{"compound": "SmScS2", "space_group": "R-3m", "method": "GGA-PBEsol", "Hubbard-I f-to-conduction-band excitation energy [eV]": 6.0}
{"compound": "rhombohedral Sm₄Ba₃O₉", "space_group": "R3", "method": "GGA-PBEsol", "Hubbard-I f-to-conduction-band excitation energy [eV]": 6.4}
{"compound": "orthorhombic Eu₂CsF₇", "space_group": "Cmmm", "method": "GGA-PBEsol", "Hubbard-I f-to-conduction-band excitation energy [eV]": 9.1}
{"compound": "trigonal Eu₂Cs₃F₉", "space_group": "P3̄m1", "method": "GGA-PBEsol", "Hubbard-I f-to-conduction-band excitation energy [eV]": 8.8}